According to RPBE//rev-vdW-DF2, CH3CHCH2(ads) → CH3CHCH(ads) + H(ads) on the Ru(10-11) surface (remark: not checked against measurements) has a reaction energy (each species adsorbed separately) of -0.38 eV.